Computed values

compound; space group; method; computed energy band gap [eV]
potassium zirconium titanium telluride (K₉ZrTi₈Te₁₈); C2; r²SCAN; 0.00